Calculated properties

## C49 zirconium disilicide, evaluated at temperature T = 300 K
r²SCAN results
remark: metallic, and in good metals electrons carry most of the heat; the lattice part leaves out scattering by electrons, so may be too high
electronic thermal conductivity κ$_{e}$ at 300 K estimated using the Wiedemann-Franz law: 43 W/m·K
κ$_{L}$ along a: 25 W/m·K
lattice thermal conductivity along the b axis: 13 W/m·K
c-axis lattice thermal conductivity: 30 W/m·K
expt.: thermal conductivity = 0.15 W/(cm K) (orthorhombic), thermal conductivity = 15.6 W/(m K) (293 K)

## manganese tetraboride (Pnnm, no. 58), evaluated at temperature T = 300 K
r²SCAN results
remark: metallic, and in good metals electrons carry most of the heat; the lattice part leaves out scattering by electrons, so may be too high
Wiedemann–Franz estimate of the electron thermal conductivity in PBEsol at 300 K: 20 W/m·K
lattice thermal conductivity κ$_{L}$: 71 W/m·K
lattice thermal conductivity κ$_{pure}$ of isotopically pure material: 75 W/m·K
phonon thermal conductivity κ$_{ph}$ in grains of size 100 nm: 31 W/m·K
lattice thermal diffusivity: 22 mm²/s
isochoric volumetric heat capacity: 3.21 MJ/(m³ K)
heat-capacity-weighted mean anharmonic linewidth relative to frequency (%): 0.34

## hafnium dodecaboride (Fm$\bar{3}$m, no. 225), evaluated at temperature T = 300 K
r²SCAN results
remark: metallic, and in good metals electrons carry most of the heat; the lattice part leaves out scattering by electrons, so may be too high
electronic thermal conductivity κ$_{e}$ at 300 K estimated using the Wiedemann-Franz law: 25 W/m·K
lattice thermal conductivity κ$_{L}$: 8.6 W/m·K
lattice thermal conductivity κ$_{pure}$ of isotopically pure material: 9.3 W/m·K
phonon thermal conductivity κ$_{ph}$ in grains of size 100 nm: 7.3 W/m·K
lattice thermal diffusivity: 3.1 mm²/s
isochoric volumetric heat capacity: 2.74 MJ/(m³ K)
heat-capacity-weighted mean anharmonic linewidth relative to frequency (%): 3.6

## platinum digermanide (Pnnm, no. 58), evaluated at temperature T = 300 K
r²SCAN results
remark: metallic, and in good metals electrons carry most of the heat; the lattice part leaves out scattering by electrons, so may be too high
electronic thermal conductivity κ$_{e}$ at 300 K estimated using the Wiedemann-Franz law: 27 W/m·K
κ$_{L}$ along a: 7.9 W/m·K
lattice thermal conductivity along the b axis: 9.0 W/m·K
c-axis lattice thermal conductivity: 4.0 W/m·K

## TiB (Pnma), at 300 K
r²SCAN results
remark: metallic, and in good metals electrons carry most of the heat; the lattice part leaves out scattering by electrons, so may be too high
electronic thermal conductivity κ$_{e}$ at 300 K estimated using the Wiedemann-Franz law: 46 W/m·K
lattice thermal conductivity κ$_{L}$: 77 W/m·K
lattice thermal conductivity κ$_{pure}$ of isotopically pure material: 85 W/m·K
phonon thermal conductivity κ$_{ph}$ in grains of size 100 nm: 26 W/m·K
lattice thermal diffusivity: 28 mm²/s
isochoric volumetric heat capacity: 2.75 MJ/(m³ K)
heat-capacity-weighted mean anharmonic linewidth relative to frequency (%): 0.35
expt.: TiB (Pnma): thermal conductivity = 19.5 W/(m K) (ceramic, nanostructured, hot-pressed)

## Ti$_{2}$GeSi (P2$_{1}$/m, no. 11), evaluated at temperature T = 300 K
r²SCAN results
remark: metallic, and in good metals electrons carry most of the heat; the lattice part leaves out scattering by electrons, so may be too high
electronic thermal conductivity κ$_{e}$ at 300 K estimated using the Wiedemann-Franz law: 27 W/m·K
lattice thermal conductivity κ$_{L}$: 17 W/m·K
lattice thermal conductivity κ$_{pure}$ of isotopically pure material: 19 W/m·K
phonon thermal conductivity κ$_{ph}$ in grains of size 100 nm: 11 W/m·K
lattice thermal diffusivity: 7.4 mm²/s
isochoric volumetric heat capacity: 2.37 MJ/(m³ K)
heat-capacity-weighted mean anharmonic linewidth relative to frequency (%): 0.49

## D019 Ti$_{3}$In (P6$_{3}$/mmc, no. 194), evaluated at temperature T = 300 K
r²SCAN results
remark: metallic, and in good metals electrons carry most of the heat; the lattice part leaves out scattering by electrons, so may be too high
electronic thermal conductivity κ$_{e}$ at 300 K estimated using the Wiedemann-Franz law: 10 W/m·K
lattice thermal conductivity κ$_{L}$: 9.1 W/m·K
lattice thermal conductivity κ$_{pure}$ of isotopically pure material: 9.4 W/m·K
phonon thermal conductivity κ$_{ph}$ in grains of size 100 nm: 6.5 W/m·K
lattice thermal diffusivity: 4.2 mm²/s
isochoric volumetric heat capacity: 2.16 MJ/(m³ K)
heat-capacity-weighted mean anharmonic linewidth relative to frequency (%): 0.67

## Ti$_{4}$Ge$_{3}$Si (P2$_{1}$/m, no. 11), evaluated at temperature T = 300 K
r²SCAN results
remark: metallic, and in good metals electrons carry most of the heat; the lattice part leaves out scattering by electrons, so may be too high
electronic thermal conductivity κ$_{e}$ at 300 K estimated using the Wiedemann-Franz law: 24 W/m·K
lattice thermal conductivity κ$_{L}$: 14 W/m·K
lattice thermal conductivity κ$_{pure}$ of isotopically pure material: 14 W/m·K
phonon thermal conductivity κ$_{ph}$ in grains of size 100 nm: 8.4 W/m·K
lattice thermal diffusivity: 5.8 mm²/s
isochoric volumetric heat capacity: 2.38 MJ/(m³ K)
heat-capacity-weighted mean anharmonic linewidth relative to frequency (%): 0.57

## rock-salt titanium(IV) carbide (Fm$\bar{3}$m, no. 225), evaluated at temperature T = 300 K
r²SCAN results
remark: metallic, and in good metals electrons carry most of the heat; the lattice part leaves out scattering by electrons, so may be too high
electronic thermal conductivity κ$_{e}$ at 300 K estimated using the Wiedemann-Franz law: 63 W/m·K
lattice thermal conductivity κ$_{L}$: 72 W/m·K
lattice thermal conductivity κ$_{pure}$ of isotopically pure material: 80 W/m·K
phonon thermal conductivity κ$_{ph}$ in grains of size 100 nm: 40 W/m·K
lattice thermal diffusivity: 26 mm²/s
isochoric volumetric heat capacity: 2.79 MJ/(m³ K)
heat-capacity-weighted mean anharmonic linewidth relative to frequency (%): 0.45
expt.: thermal conductivity = 0.29 W/(cm K) (293 K)

## titanium (P6/mmm, no. 191), evaluated at temperature T = 300 K
r²SCAN results
remark: metallic, and in good metals electrons carry most of the heat; the lattice part leaves out scattering by electrons, so may be too high
electronic thermal conductivity κ$_{e}$ at 300 K estimated using the Wiedemann-Franz law: 13 W/m·K
lattice thermal conductivity κ$_{L}$: 19 W/m·K
lattice thermal conductivity κ$_{pure}$ of isotopically pure material: 21 W/m·K
phonon thermal conductivity κ$_{ph}$ in grains of size 100 nm: 14 W/m·K
lattice thermal diffusivity: 8.5 mm²/s
isochoric volumetric heat capacity: 2.26 MJ/(m³ K)
heat-capacity-weighted mean anharmonic linewidth relative to frequency (%): 1.0
expt.: Ti (P63/mmc): thermal conductivity = 21 W/(m K) (298 K)

## Ni2Ge (Pnma), at 300 K
r²SCAN results
remark: metallic, and in good metals electrons carry most of the heat; the lattice part leaves out scattering by electrons, so may be too high
electronic thermal conductivity κ$_{e}$ at 300 K estimated using the Wiedemann-Franz law: 33 W/m·K
κ$_{L}$ along a in a single 100 nm grain: 1.8 W/m·K
lattice thermal conductivity κ$_{L}$ of an individual 100 nm crystallite along the b axis: 2.4 W/m·K
κ$_{L}$ along c in a single 100 nm grain: 2.2 W/m·K

## Zr$_{2}$Al$_{4}$C$_{5}$ (R$\bar{3}$m, no. 166), evaluated at temperature T = 300 K
r²SCAN results
remark: metallic, and in good metals electrons carry most of the heat; the lattice part leaves out scattering by electrons, so may be too high
electronic thermal conductivity κ$_{e}$ at 300 K estimated using the Wiedemann-Franz law: 13 W/m·K
κ$_{L}$ along a: 29 W/m·K
lattice thermal conductivity along the b axis: 29 W/m·K
c-axis lattice thermal conductivity: 10 W/m·K